Computed values

At the r2SCAN+rVV10 level, ZnAlON (Pmc2₁) shows a V/N of 11 A^3/atom.

According to r2SCAN, Ta₁₀Al₆B (P3̄1m) has a V/N of 16 A^3/atom.